LiFeCl₄ [#82] | GGA-PBEsol | lowest optical phonon at the zone centre (negative if imaginary) 48.84 cm⁻¹
TiRuRhAl [F-43m] | GGA-PBEsol | lowest optical phonon at the zone centre (negative if imaginary) 235.9 cm⁻¹